Task: estimate the PBEsol with a finer k-mesh on r²SCAN+rVV10 geometries result for a short-circuited Ir(111)/Hf0.5Zr0.5O2(111)/Ir(111) capacitor with the film in the ferroelectric Pca2_1 phase (6 cation planes thick, ordered alloy, fcc Ir strained to fit the film, abrupt single-domain model, polarization counted from cubic fluorite, with 1/2 O removed for each outermost cation at its top interface, polarized away from the top interface) (remark: not checked against measurements; includes any change in the interface's reconstruction).
Answer: uncorrected ΔE_red (stoichiometric → reduced interface, vs. O2 at 0 K) 2.89 eV per O removed

Task: estimate the PBEsol result for Cd substituting for Al at the Σ9 (221)[1-10] symmetric tilt grain boundary in fcc Al (one Cd atom per 0.48 nm² of boundary, pulled along its normal at 0 K with the lateral lattice held, 80-site bicrystal 5.6 Å across at its narrowest with boundaries 14 Å apart, strain counted from the clean bicrystal's length, tension positive) (remark: not fully relaxed).
Answer: normal stress at 24% strain 5.5 GPa